Computed values

Crystal	Case	Functional	Remark	Result
bare TiN(100)	reaction SiMe2(NMe2)2 → SiMe2(NMe2)* + NMe2* (SiMe2(NMe2)2 = bis(dimethylamino)dimethylsilane), 1.16 nm² cell	RPBE//r2SCAN+rVV10	r2SCAN+rVV10 missed its lab check on barriers	ΔE‡ (from the adsorbed state) 1.25 eV; transition-state energy relative to the separated reactants 2.15 eV
amorphous SiO2 terminated with free OH groups at 1.4 per nm²	etch step (*O)3Si(OH) + HCl(g) → (*O)3SiCl + H2O(g) (HCl replacing OH), at the Si that starts bonded to O at 1.62, O at 1.63, O at 1.65 and O at 1.66 Å, whose 1.62 Å bond breaks, 1.45 nm² cell	HSE06-D3(BJ)//r2SCAN+rVV10	r2SCAN+rVV10 missed its lab check on barriers; one patch of a glass that a learned potential made; one site of one small amorphous model; the surface is metastable, as it has a lower form	intrinsic activation barrier (referenced to the adsorbed reactants) 1.12 eV; transition-state energy relative to the separated reactants 0.72 eV; E_a,rev (from adsorbed products) 0.69 eV
OH-covered a-InGaZnO4 with 6.9 OH nm⁻²	reaction O-H* + O-SiH3* → (O)2SiH2* + H2 (later ligand exchange; following O-H* + SiH3(NiPr2) → O-SiH3* + HNiPr2; the grafted Si is bonded to one O of the surface), 1.16 nm² cell	RPBE//r2SCAN+rVV10	r2SCAN+rVV10 missed its lab check on barriers; a higher saddle may lie on the way; may be largely strain; one patch of a glass that a learned potential made	activation energy 1.40 eV; E_a,rev (from adsorbed products) 1.97 eV
otherwise adsorbate-free Si(001)-(2×1)	reaction Ge2H5* → GeH2* + GeH3* (decomposition of an adsorbed fragment; the group's GeH3 moves to a surface Si atom that is bonded to its site, and its Ge atom bonds to a surface Si atom that is bonded to its site) at neighbouring atoms of two dimers in one row (Si-Ge2H5 and Si-H), 2.36 nm² cell	rev-vdW-DF2//r2SCAN+rVV10	r2SCAN+rVV10 missed its lab check on barriers; a state with two lone dangling bonds may have a lower, spin-polarized form	activation energy 0.31 eV; backward reaction barrier 0.40 eV
H-covered diamond(001)-2×1	reaction H(g) + H* → H2(g) (abstraction by a radical) at a surface C atom, 1.01 nm² cell	ωB97M-V//r2SCAN+rVV10	r2SCAN+rVV10 missed its lab check on barriers	transition-state energy relative to the adsorbed state 0.31 eV; transition-state energy relative to the separated reactants 0.39 eV; E_a,rev (from adsorbed products) 0.34 eV; overall reaction barrier, maximum energy rise from any state to a subsequent state, including product desorption 0.39 eV
Mo(C6H6)2-treated amorphous Al2O3 (7.2 OH/nm², Mo(C6H6) adsorbed, C6H6 released)	reaction Mo(C6H6)* + H2 → MoH(C6H6·H)*, 1.11 nm² cell	rev-vdW-DF2//r2SCAN+rVV10	not checked against measurements; a lower path may exist; one patch of a glass that a learned potential made; the precursor's own reaction is doubtful; the slab has a lower form	ΔE‡ (from the adsorbed state) 1.08 eV; transition-state energy relative to the separated reactants 0.78 eV
amorphous Si3N4 surface with 4.3 NH2 nm⁻² and 4.3 NH nm⁻²	reaction N-H* + HfCp2Cl2 → N-Hf(C5H5)Cl2* + CpH (HfCp2Cl2 = dichlorobis(cyclopentadienyl)hafnium), 1.16 nm² cell	ωB97M-V//r2SCAN+rVV10	r2SCAN+rVV10 missed its lab check on barriers; a higher saddle may lie on the way; its edge-sharing tetrahedra may be unusually reactive; one patch of a glass that a learned potential made; the adsorbed and transition states count from slightly different forms of the surface; the slab has a lower form	ΔE‡ (from the adsorbed state) 2.05 eV
clean ruthenium (0001) surface	reaction C5H14NSi* + H2O → SiMe3(NMe2) + OH* at a full inhibitor layer of (dimethylamino)trimethylsilane (bound by SiMe3(NMe2) → SiC5H14N* + ½ H2; 1.9 per nm²), 1.57 nm² cell	r2SCAN+rVV10	this method missed its lab check on layers' densities and losses	ΔE‡ (from the adsorbed state) 0.99 eV; transition-state energy relative to the separated reactants 0.43 eV; adsorbed-product state energy with respect to the isolated reactants -0.31 eV; ΔE_r for non-interacting reactants going to non-interacting products 0.86 eV; overall reaction energy, separated reactants to separated products (annealed surface) 0.73 eV; byproduct desorption energy, E_des 1.16 eV
adsorbate-free Rh(111)	reaction H2 → H* + H* (dissociative adsorption), 0.99 nm² cell	RPBE//r2SCAN+rVV10	r2SCAN+rVV10 missed its lab check on barriers; its electronic state is in doubt; r2SCAN+rVV10's magnetism here may be an artefact	transition-state energy relative to the adsorbed state 0.02 eV; transition-state energy relative to the separated reactants -0.19 eV; backward reaction barrier 0.51 eV
AlN(10-10) surface with every top-layer Al capped by one NH2 and every top-layer N capped by one H	reaction N-AlCl2* + N2H4 → N-AlCl(NHNH2)* + HCl (co-reactant's ligand exchange; following N-H* + AlCl3 → N-AlCl2* + HCl; the grafted Al is bonded to one N and two NH2 of the surface), 0.93 nm² cell	r2SCAN+rVV10	this method missed its lab check on barriers; a higher saddle may lie on the way	transition-state energy relative to the adsorbed state 0.87 eV; transition-state energy relative to the separated reactants 0.19 eV; reverse barrier from an intermediate 0.71 eV; overall reaction barrier, maximum energy rise from any state to a subsequent state, including product desorption 1.96 eV
H-passivated GaN(0001) (2×2) surface with N adatoms	reaction CH3(g) + H* → CH4(g) (abstraction by a radical) at a surface N adatom, 1.05 nm² cell	RPBE//r2SCAN+rVV10	r2SCAN+rVV10 missed its lab check on barriers; a higher saddle may lie on the way; an electron probably moves on adsorption; the barrier may be largely the molecule's release from another site; the surface has already gained unpaired spins	transition-state energy relative to the adsorbed state 0.83 eV
otherwise clean Ge(001)-2×1 under +1.5% in-plane strain	reaction SiH2* → SiH* + H* (decomposition of an adsorbed fragment; the group's H moves to a surface Ge atom that is bonded to its site) bridging neighbouring atoms of two dimers in one row (Ge and Ge), 2.64 nm² cell	HSE06-D3(BJ)//r2SCAN+rVV10	r2SCAN+rVV10 missed its lab check on barriers; a state with two lone dangling bonds may have a lower, spin-polarized form	activation energy 1.06 eV; backward reaction barrier 0.76 eV
amorphous TiO2 film surface with an areal OH density of 4.1/nm²	reaction OH* + BuSH → SBu* + H2O (BuSH = butanethiol), 1.46 nm² cell	r2SCAN+rVV10	this method missed its lab check on barriers; one patch of a glass that a learned potential made	ΔE‡ (from the adsorbed state) 0.31 eV; transition-state energy relative to the separated reactants -0.81 eV
bare (010) face of alpha-phase MoO3	etch step ClF3(g) → ClF2 (on 1 O) + F (on 1 Mo) (ClF3 breaking its Cl-F bond), 1.29 nm² cell	r2SCAN+rVV10	not checked against measurements; the slab may be too thin	ΔE‡ relative to the adsorbed state 0.52 eV; transition-state energy relative to the separated reactants 0.12 eV; backward reaction barrier 0.09 eV; overall barrier (largest rise from any state to a later one) 0.52 eV
β2(2×4) reconstruction of otherwise bare GaAs(001)	reaction AsH2* + H* → AsH* + H2(g) (elimination from an adsorbed fragment; the group's H leaves with the other site's H) at a threefold atom at the trench's edge and the dimer atom that it bears (Ga-AsH2 and As-H), 2.55 nm² cell	RPBE//r2SCAN+rVV10	not checked against measurements	activation energy 1.62 eV
dimerized (100) face of Si0.5Ge0.5 (2×1 reconstruction, every dimer atom singly H-terminated)	reaction Si-H* + SiH4 → Si-SiH3* + H2, 1.22 nm² cell	HSE06-D3(BJ)//r2SCAN+rVV10	r2SCAN+rVV10 missed its lab check on barriers; one random arrangement of the alloy; other bonds change too	ΔE‡ (from the adsorbed state) 2.25 eV; transition-state energy relative to the separated reactants 1.94 eV